| crystal | space group | method | remark | formation energy [eV per atom] |
|---|---|---|---|---|
| tetragonal AgZnSbO4 | I-4 | MACE-MPA-0 (machine-learned potential) | - | -1.15 |
| hexagonal Zr5C2N3 | P-6m2 | WC | - | -1.17 |
| tetragonal AgLaZnIn2 | I4mm | r²SCAN | - | -0.46 |
| rhombohedral LaRhH6 | R-3m | r²SCAN | - | -0.54 |
| Fe2In3 | P-3m1 | PET-OMat-S (machine-learned potential) | - | 0.14 |
| orthorhombic ZrTa2Ge2Si4 | C222 | MACE-MPA-0 (machine-learned potential) | - | -0.41 |
| Ba2CuZnSn2 | P-6m2 | r²SCAN | - | -0.54 |
| CsKHgTe | F-43m | GGA-PBEsol | - | -0.72 |
| tetragonal MnPt8 | I4/mmm | HSE | doubtful | -0.30 |
| tetragonal Pt5InGa | P4/mmm | TM | - | -0.36 |
| Li2YSbSe4 | P2/m | r2SCAN+D3(BJ)-ATM | doubtful: it includes the strain energy of another functional's geometry | -1.35 |
| cubic La4NiPt3Bi4 | P-43m | GGA-PBEsol | - | -0.94 |